Simulation summary

Crystal & Space group & System & Method & Result \\
\hline
EuMg2Ag & Cmcm & - & PBEsol & net magnetic moment 1.8 μB per atom \\
PtTe & No. 166 & +1.6% (0001) biaxial strain & OFR2 & density of states within about 0.2 eV of the Fermi level 0.480 states/eV per atom; mean Fermi velocity 7.715 10⁵ m/s \\